[DFT (r2SCAN)] BaAu2P4(100) (space group Fddd), 8.2 Å thin film (remark: doubtful): WF = 4.36 eV